Si(100)-(2×1) with every dimer capped by one OH and one H, the OH groups aligned on one side of the row, Cl atom (bonded to Si of the surface) of reacted GeCl4 (split into Cl3Ge (on Si) and Cl (on Si)), adsorption density 0.85 nm⁻²
functional: r2SCAN+rVV10
remark: the surface is metastable, as it has a lower form; includes a rearrangement of the slab; other products may be lower
r(Cl_ads–Si_surf): 2.08 angstrom
vertical offset Δz from the highest non-H atom of the pre-adsorption surface: -0.1 angstrom

hydroxylated hexagonal La2O3(0001), with 10.0 OH per nm², band of the bend of OH bonded to Hf and La (mixed with the bend of OH bonded to three La; one mode per cell) at the reacting site after the step O-HfCl3* + H2O → O-HfCl2(OH)* + HCl (earlier: HfCl4 binds at O-H and loses Cl as HCl), 1.2 nm² cell
functional: PBEsol
remark: not checked against measurements; one of several forms of this termination; the product may have lower forms; less sure, as it couples to atoms that were held; rough, from few k-points
in-plane IR intensity per cell (x + y): 270 km/mol

amorphous InZnO_x (In/Zn = 5/1), O atom (bonded to 3 In and 1 Zn; 3.92 Å from the defect) at an O vacancy (charge +2; the missing O was bonded to 3 In; nearest metals In at 2.3 Å, In at 2.5 Å, In at 3.2 Å, In at 3.6 Å and In at 3.7 Å)
functional: r2SCAN
remark: not checked against measurements; a learned potential made the glass; includes a lasting rearrangement of the glass; without the cell's charged background, about 0.2 eV higher per unit of positive charge; with the core hole its sign may differ
initial-state contribution to the O 1s binding energy shift from the average over O atoms in the defect-free film: -0.44 eV
initial-state O 1s core-level binding energy shift relative to the same atom in the defect-free structure: 0.24 eV

gaseous AlH2(tBu), name: (tert-butyl)dihydridoaluminium
functional: binary-encounter-Bethe (BEB) theory on G0W0 levels//ωB97X-D3(BJ)
remark: not checked against measurements
electron energy at the ionization cross section maximum: 66 eV

Ga dangling bond (backed by three As) with added OH near the interface of HfO2 on GaAs(110), depth 0.9 Å in GaAs, interface 2 = lower (110) GaAs face meeting HfO2
functional: r2SCAN
remark: one site in one model; the site was built around H, so may be tight; a lower structure may be missing; the passivant also bonds to other atoms; not checked against measurements
energy of the passivation reaction with O2 and H2 molecules as atom reservoirs, Fermi level at the mid-gap of GaAs, exothermic < 0: -3.71 eV
ΔEr of passivation by H2O releasing 1/2 H2 (ΔEr < 0 exothermic), EF = midgap of GaAs: -1.23 eV

freestanding (010)-oriented monoclinic HfO2 (P21/c) thin film with a thickness of 5 cation layers, no adsorbates
functional: r2SCAN+rVV10
remark: not checked against measurements
γ_surf (mean of both faces): 1.79 J m⁻²
relative energy with the bulk monoclinic (P21/c) phase set to zero: 590.5 meV per cation
absolute value of the vacuum-level discontinuity across the film: 0.00 eV

beta-Si3N4 (P63/m), Ti dopant on a Si site next to H in an interstitial position, spin-polarized, total moment 0 μB at charge state -1 and 1 μB at charge state -2
functional: HSE06
total mass-weighted distortion ΔQ (-1/-2): 1.19 amu^½ Å
peak atomic displacement for the -1/-2 charge-state pair: 0.12 angstrom

the product complex of the gas-phase ligand exchange Ni(CH2CHCH2)Cp + SiCl4 → NiCpCl + SiCl3CH2CHCH2, singlet
functional: PW6B95-D3(BJ)//ωB97X-D3(BJ)
remark: not checked against measurements
H − H(separated reactants) at 298 K: -28.3 kJ/mol

hexagonal wurtzite Al0.67Sc0.33N(0001) slab between the Ti-terminated (111) surfaces of two TiN electrodes shorted together, 8 cation planes thick, ordered alloy with zigzag chains of the rarer cation, rock-salt TiN strained to fit the film, abrupt single-domain model, with 1/3 H added for each outermost cation at its top interface, at the bottom electrode
functional: r2SCAN+rVV10
remark: this method missed its lab check; the electrode is strained by up to 5.6%; includes any change in the interface's bonding
ΔΦB for electrons (P away from electrode − P toward electrode): -1.08 eV
λ_eff of the electrode/film interface: -0.042 angstrom

corundum-type Ga2O3, Ni in an interstitial position, orientation-averaged, defect charge +2, spin moment 2 μB, neglecting scattering by free electrons and holes
functional: PBEsol (partly with r2SCAN force constants) + T-matrix and Boltzmann transport
remark: the same calculation in r2SCAN missed its lab check on dopants that give free carriers; the defect's scattering is probably a little low; leaves out scattering by the defect's spin or reorientation
lattice thermal conductivity at 300 K for a defect concentration of 1 × 10¹⁷ cm⁻³: 15.2 W/m·K
phonon thermal conductivity at 300 K and a defect density of 1 × 10¹⁸ cm⁻³: 15.2 W/m·K
lattice thermal conductivity κl (300 K, 1e19 defects/cm³): 14.8 W/m·K
κL at 300 K with 1 × 10²⁰ defects/cm³: 12.4 W/m·K
300 K lattice thermal conductivity at a defect density of 1E21 cm-3: 6.90 W/m·K

additional Br atom in a-Ta36Si14N50, in one cell, at the most stable site, with nearby atoms Ta 2.74, N 2.83, Si 2.86, Ta 2.88, N 2.94, Ta 2.95, N 3.00, Ta 3.06, Ta 3.14, Ta 3.46 Å away, without zero-point energy
functional: r2SCAN
remark: not checked against measurements; a most stable site has a host atom moved to another place, and a lower one may have been missed; a learned potential made the glass
solution energy per atom at the most stable site relative to Br2 gas: -0.11 eV

4H-SiC, S dopant on a C site next to a C self-interstitial, hexagonal C site, spin moment 1 μB in charge state +1 and 0 μB in charge state 0, metastable in charge state 0
functional: HSE06
remark: such values missed their lab check
Franck–Condon shift dFC in charge state +1, from the geometry of charge state 0: 0.58 eV
Huang–Rhys factor S for relaxation in charge state +1 from the geometry of charge state 0: 14
accepting-mode phonon energy ħΩ for charge state +1, along the +1/0 configuration coordinate: 36 meV
Franck–Condon shift dFC in charge state 0, from the geometry of charge state +1: 0.49 eV
Huang–Rhys factor S for relaxation in charge state 0 from the geometry of charge state +1: 9.7
accepting-mode phonon energy ħΩ for charge state 0, along the +1/0 configuration coordinate: 44 meV

amorphous InGaO_x (In/Ga = 3/1), O atom (bonded to 2 In and 2 Ga; 3.74 Å from the defect) at interstitial H (charge -1; as a hydroxyl; nearest metals In at 2.4 Å, Ga at 2.6 Å, In at 2.6 Å, In at 2.7 Å and In at 2.8 Å)
functional: r2SCAN
remark: not checked against measurements; a learned potential made the glass; it may ionize in a larger cell; metals trap two of the electrons, and in HSE06 such forms are almost never as stable as charge +1; without the cell's charged background, about 0.2 eV higher per unit of positive charge; with the core hole its sign may differ
initial-state contribution to the O 1s binding energy shift from the average over O atoms in the defect-free film: -0.07 eV
initial-state O 1s core-level binding energy shift relative to the same atom in the defect-free structure: 0.04 eV

elementary step RhCl(PF3)2* → Rh(PF3)2* + Cl* on O-covered Rh(111) with 5.1 preadsorbed O atoms per nm², supercell area of 1.57 nm²
functional: harmonic transition-state theory on r2SCAN+rVV10//rev-vdW-DF2
remark: the same calculation in rev-vdW-DF2 missed its lab check on clean surfaces' barriers; the barrier may be too high, as the path starts above the reactants' lowest state; the slab's lower magnetic state isn't used; may be too fast, as any rise to the separated fragments isn't counted
log10 of the forward rate coefficient in s⁻¹ at 200 °C: 8.0
log10 of the forward rate coefficient in s⁻¹ at 300 °C: 8.9
log10 of the forward rate coefficient in s⁻¹ at 400 °C: 9.5
log10 of the reactive sticking probability at 300 °C, assuming no blocking by the layer: 0.0

the aqueous cleavage of the Hf-N bond of HfF3-NHHf(OH)3 (a cluster model of the oxidised surface of a nitride of Hf) by acid hydrolysis with H3O⁺, 3 further explicit waters, etchant at 1 mol/L, hydrolysis
functional: ωB97M-V/C-PCM//B3LYP-D4
remark: this method missed its lab check; the change with temperature is unreliable; the metal has fewer neighbors than in many solids, so may react far more easily than its film; the metal may hold too few waters; ωB97M-V's barriers on metals are below measured ones; forms with a further bridge, which can be much lower, were left out
log10 k (Eyring, per bond, k in s⁻¹, 80 °C, 1 M etchant): 0.5
log10 k (Eyring, per bond, k in s⁻¹, 160 °C, 1 M etchant): 2.9

amorphous oxide with a metal composition of In:Ga:Zn = 3:2:1, O atom (bonded to 2 In and 1 Ga; 2.96 Å from the defect) at an O vacancy (charge 0; the missing O was bonded to 1 In and 2 Ga; nearest metals Ga at 1.5 Å, Ga at 1.7 Å, In at 2.7 Å, Ga at 3.3 Å and Zn at 3.6 Å)
functional: r2SCAN
remark: such values missed their lab check; a learned potential made the glass
nuclear quadrupole coupling constant C_Q of ¹⁷O: 5.40 MHz
quadrupolar asymmetry: 0.29